Computed values

orthorhombic CoRuNi2Si2 (#31) / r²SCAN / VRH Poisson's ratio 0.328 / polycrystalline longitudinal elastic wave velocity v_l 6.343 km/s / transverse acoustic velocity v_T in polycrystalline form 3.210 km/s / Debye temperature derived from elastic moduli 475.1 K
Ca2Ti2SO5 (Fmm2) / MACE-MPA-0 (machine-learned potential) / bulk modulus B_0 91 GPa
cubic Fe12Pd3Pt (#229) / MACE-MPA-0 (machine-learned potential) / bulk modulus B_0 146 GPa
trigonal ScZnIn (#157) / r2SCAN+SOC / DOS near E_F (about ±0.4 eV) 0.587 states/eV per atom
CuAsSe2 (Pnma), sheet, 2 layers / r2SCAN+D3(BJ) (remark: doubtful: the gap is so narrow that the bands may be crossed or inverted) / calculated lowest direct band-gap energy E_dir 0.231 eV
ScNiAlN (P4/nmm) / r²SCAN / mean atomic volume 12.8 A^3/atom
trigonal Rb2RhF6(11-20) (#164), 8.8 Å slab / r2SCAN+D3(BJ) / E_vac − E_VBM 6.31 eV
trigonal GaBAs2 (#156), Se substitutional on As (site 3 of 6), 1 of 24 replaced / r²SCAN (remark: doubtful: the moment doesn't fit the electron count, so bands are partly filled on this k-mesh) / net spin magnetisation per cell 0.558 μB / max. atomic spin moment m_s 0.076 μB
monoclinic W2Sb3 (#12) / r²SCAN / DOS near E_F (about ±0.4 eV) 0.437 states/eV per atom
trigonal CaIn2Ge2 (#164), Na substitutional on Ca, 1 of 6 replaced / WC (remark: doubtful: it includes the strain energy of another functional's geometry) / substitution energy 1.41 eV
tetragonal Fe3Co3Pt2Ni2(110) (#99), 7.9 Å slab / GGA-PBEsol / WF 5.13 eV
tetragonal CaMgIn(100) (#129), 8.9 Å slab / HISS / calculated energy band gap 0.00 eV
rhombohedral Rh4NiSi2(10-11) (#166), 10.3 Å slab / HSE / calculated energy band gap 0.00 eV
orthorhombic Sc2HfS4 (#65), neutral H interstitial, relative to the pure elements, supercell of 28 atoms / r²SCAN / defect formation energy 0.75 eV
rhombohedral Ti4MnSe8 (#166), Pb substitutional on Ti (site 2 of 2), 1 of 16 replaced / r²SCAN / DOS near E_F (about ±0.4 eV) 0.341 states/eV per atom / max. atomic spin moment m_s 4.489 μB
orthorhombic ZrIBr2 (#63) / vdW-DF2 (remark: doubtful: the cell's symmetry or starting geometry may have kept it from a lower structure) / DOS near E_F (about ±0.4 eV) 0.842 states/eV per atom